Computed values

1. gaseous Cu4(C3H9O3P)4(O2CCF3)4 in the saturated vapor over solid Cu4(C3H9O3P)4(O2CCF3)4 (C3H9O3P has SMILES COP(OC)OC), molecular crystal, space group P-1, 2 formula units per primitive cell, an ordered model of a disordered crystal: r2SCAN+rVV10//rev-vdW-DF2 (remark: the same calculation in rev-vdW-DF2 missed its lab check on differences between like compounds; melting and decomposition are ignored) amount fraction at the temperature at which the equilibrium vapour pressure is 1 Torr 0.0027